Calculated properties

r2SCAN run on Ge, doped with 10^20.15 cm⁻³ Ga, grown at 700 °C (remark: an upper limit) finished: log₁₀ of the concentration of compensating charges in cm⁻³ = 12
HSE06 defect energies in mass-action equilibrium run on Cu2O:N ([N] = 10^15 cm⁻³, growth temperature 780 °C, anion share 0.5) finished: log₁₀ of the concentration of compensating charges in cm⁻³ = 13.02